r2SCAN+rVV10 run on CH₃ on fluorinated alpha-Al₂O₃(0001) with 15.3 bridge-bonded F per nm², 0.73 intact molecules per nm² finished: minimum nonbonded C(ads)···Al(surf) distance = 3.63 Å, largest adsorption-induced change in C-H bond length = 0.001 Å